First-principles data

- α-cristobalite SiO2(101) surface with 4.9 single silanols/nm², etch step (*NH)SiF(CH3)2 + H2O(g) → *NH2 + SiF(CH3)2(OH)(g) (H2O breaking the last Si-N back bond), A_cell = 1.63 nm²: r2SCAN+rVV10 highest occupied level of the slab (before the step, relative to vacuum) -7.14 eV, lowest unoccupied level of the slab (before the step, relative to vacuum) -1.13 eV, highest occupied level of the slab (after the step, with any gaseous product gone, relative to vacuum) -7.45 eV, lowest unoccupied level of the slab (after the step, with any gaseous product gone, relative to vacuum) -1.42 eV